Simulation summary

| Compound | Space group | Method | Result |
|---|---|---|---|
| Pd3CuAl | Cmcm, no. 63 | r²SCAN | field gradient Vzz (Cu) -1.01 ×10²¹ V/m²; field gradient's asymmetry (Cu) 0.08; quadrupole coupling size (Cu) 5.35 MHz; highest NQR line (Cu) 2.68 MHz; field gradient Vzz (Al) -0.26 ×10²¹ V/m²; field gradient's asymmetry (Al) 0.17 |
| YSbTe | Pnma, no. 62 | r²SCAN+rVV10 | field gradient Vzz (Te) -4.53 ×10²¹ V/m²; field gradient's asymmetry (Te) 0.85 |
| AgBiMgCl6 | P-31c, no. 163 | r²SCAN+rVV10 | field gradient Vzz (Mg) 0.013 ×10²¹ V/m²; field gradient's asymmetry (Mg) 0.00; quadrupole coupling size (Mg) 0.064 MHz; highest NQR line (Mg) 0.019 MHz; field gradient Vzz (Cl) -9.53 ×10²¹ V/m²; field gradient's asymmetry (Cl) 0.67 |
| KLaPuBr6 | P-31c | r²SCAN+U | field gradient Vzz (K) 0.169 ×10²¹ V/m²; field gradient's asymmetry (K) 0.00; quadrupole coupling size (K) 0.247 MHz; highest NQR line (K) 0.123 MHz; field gradient Vzz (La) 1.33 ×10²¹ V/m²; field gradient's asymmetry (La) 0.00 |
| C6H7CdI2NO | P-1, no. 2 | r²SCAN+rVV10 | field gradient Vzz (N) 5.53 ×10²¹ V/m²; field gradient's asymmetry (N) 0.45; quadrupole coupling size (N) 2.74 MHz; highest NQR line (N) 2.36 MHz; field gradient Vzz (Cd) -4.88 ×10²¹ V/m²; field gradient's asymmetry (Cd) 0.26 |
| BaRhCuSb2 | P4/nmm, no. 129 | r²SCAN | field gradient Vzz (Ba) -1.96 ×10²¹ V/m²; field gradient's asymmetry (Ba) 0.00; quadrupole coupling size (Ba) 11.2 MHz; highest NQR line (Ba) 5.60 MHz; field gradient Vzz (Rh) 0.44 ×10²¹ V/m²; field gradient's asymmetry (Rh) 0.00 |
| Sr6SbAs2P | P21/c, no. 14 | r²SCAN+rVV10 | field gradient Vzz (Sb) 13.4 ×10²¹ V/m²; field gradient's asymmetry (Sb) 0.67; quadrupole coupling size (Sb) 176 MHz; highest NQR line (Sb) 49.1 MHz; field gradient Vzz (As) -4.10 ×10²¹ V/m²; field gradient's asymmetry (As) 0.73 |
| PdPtAuSn | I-4m2, no. 119 | r²SCAN | field gradient Vzz (Pd) 3.89 ×10²¹ V/m²; field gradient's asymmetry (Pd) 0.00; quadrupole coupling size (Pd) 62.1 MHz; highest NQR line (Pd) 18.6 MHz; field gradient Vzz (Sn) -6.44 ×10²¹ V/m²; field gradient's asymmetry (Sn) 0.00 |
| SrRh2B2 | I4/mmm | r²SCAN | field gradient Vzz (Sr) -9.08 ×10²¹ V/m²; field gradient's asymmetry (Sr) 0.00; quadrupole coupling size (Sr) 67.0 MHz; highest NQR line (Sr) 11.2 MHz; field gradient Vzz (Rh) 9.55 ×10²¹ V/m²; field gradient's asymmetry (Rh) 0.00 |
| BaRh2GaP | I4mm, no. 107 | r²SCAN | field gradient Vzz (Ga) 2.00 ×10²¹ V/m²; field gradient's asymmetry (Ga) 0.00; quadrupole coupling size (Ga) 8.27 MHz; highest NQR line (Ga) 4.13 MHz; field gradient Vzz (P) -0.24 ×10²¹ V/m²; field gradient's asymmetry (P) 0.00 |
| NaBi3O4Br2 | Amm2, no. 38 | r²SCAN | field gradient Vzz (Na) 0.78 ×10²¹ V/m²; field gradient's asymmetry (Na) 0.09; quadrupole coupling size (Na) 1.95 MHz; highest NQR line (Na) 0.978 MHz; field gradient Vzz (O) -6.86 ×10²¹ V/m²; field gradient's asymmetry (O) 0.27 |
| MnP-type rhodium silicide | - | r²SCAN | field gradient Vzz (Rh) 6.12 ×10²¹ V/m²; field gradient's asymmetry (Rh) 0.67; field gradient Vzz (Si) -3.36 ×10²¹ V/m²; field gradient's asymmetry (Si) 0.58 |